r²SCAN+rVV10 with HSE06 band edges run on rhombohedral Sb2Te3 [R-3m], interstitial Cr, with the pure elements as reservoirs (remark: an unsure finite-size correction; a lower state may be missing; not checked against measurements) finished: defect formation energy with E_F halfway between the VBM and CBM = 0.59 eV, defect charge state q (E_F at midgap) = 1 e
r²SCAN+rVV10 with HSE06 band edges run on zinc blende InSb [F-43m, no. 216], point defect Znᵢ, with the pure elements as reservoirs (remark: an unsure finite-size correction; a lower state may be missing; not checked against measurements) finished: defect formation energy with E_F halfway between the VBM and CBM = 1.23 eV, defect charge state q (E_F at midgap) = 2 e